Simulation summary

C10H24P2O4 [C2/m], uniaxial [001] strain of -1% / HSE06+D3(BJ) / me* 1.93 mₑ
Al3GaGe4Se4 [C2/m] / HLE16 / me* 0.25 mₑ